First-principles data

formula; case; method; shortest bond length C-C [Å]; longest bond length C-C [Å]; bond length C-W (to the surface) [Å]; height above the adsorbate-free surface's top heavy atom [Å]
pristine W(110); C atom (bonded to 3 C, and to W of the surface) of intact adsorbed benzaldehyde, adsorbed at an areal density of 0.88/nm²; r²SCAN+rVV10; 1.45; 1.46; 2.18; 2.2